Simulation summary

formula & space group & case & theory & surface energy [J/m²] \\
\hline
(0 0 1) MgPd₂As surface & Cmcm & 10.8 Å film & DFT-PBEsol & 1.49 \\
(1 0 0) CaScTaIr₂ surface & I4̄m2 & 8.7 Å film & PET-MAD-S 1.6 (machine-learned potential) & 1.64 \\